uncovered (0001) face of ruthenium, surface Ru atom (bonded to 9 Ru, and to Zn of the adsorbate; level with the adsorbate-free surface's top heavy atom; one of 3 alike) beside the adsorbed product of the step ZnEt2 → ZnEt* + Et*, at a coverage of 0.99/nm²
functional: PBEsol ΔSCF on r2SCAN+rVV10 geometries
remark: its lab check passed, but had no case like this; the product may have lower forms
Ru 3d5/2 XPS peak position on a Fermi-referenced binding-energy scale calibrated with one measured line: 279.64 eV
Ru 3d5/2 binding energy shift relative to the substrate peak: -0.36 eV